DFT results

hexagonal InGaO3 (P63/mmc), Ru substituting for In, 1 in 6 | DFT-HSE06 (remark: doubtful: it includes the strain energy of another functional's geometry) | substitution energy: 2.61 eV
MoPt4Ni3 (C2/m), substitutional Au impurity at the Ni site (next to 4 Mo and 8 Pt), 1 of 12 replaced | DFT-r2SCAN | substitution energy: 1.01 eV
TaMoN (P4/nmm), B substituting for N, 1 in 8 | r2SCAN+D3(BJ)+SOC (remark: doubtful) | substitution energy: 1.84 eV
Ni2GeO4 (nickel germanate) (Fd-3m), substitutional H impurity at the O site, 1 of 16 replaced | DFT-r2SCAN | substitution energy: 3.85 eV
Ag2In (P-6m2), substitutional Zn impurity at the In site (site 1 of 3), 1 of 16 replaced | DFT-PBEsol | substitution energy: -0.13 eV
HfCuAl5 (P4/mmm), substitutional Zn impurity at the Cu site, 1 of 4 replaced | DFT-PBEsol | substitution energy: 1.09 eV
Bi4Si3O12 (I-43d), Mo substituting for Si, 1 in 6 | N12 (remark: doubtful: it includes the strain energy of another functional's geometry) | substitution energy: 5.22 eV
orthorhombic LaYO3 (Pnma), H substituting for O (4-fold site), 1 in 24 | DFT-PBEsol | substitution energy: 5.85 eV
MgLa2Sn8 (Cmmm), substitutional Ga impurity at the Sn site (site 2 of 3), 1 of 24 replaced | DFT-r2SCAN | substitution energy: 0.14 eV
Na3CrCl6 (P-31c), substitutional Se impurity at the Cl site, 1 of 24 replaced | MACE-MPA-0 (machine-learned potential) | substitution energy: 2.56 eV
rhombohedral BiAlO3 (R3c), substitutional P impurity at the Bi site, 1 of 8 replaced | DFT-r2SCAN | substitution energy: -0.11 eV
BiSb3Se6 (P21/m), substitutional S impurity at the Se site (site 4 of 6), 1 of 24 replaced | DFT-PBEsol | substitution energy: -0.08 eV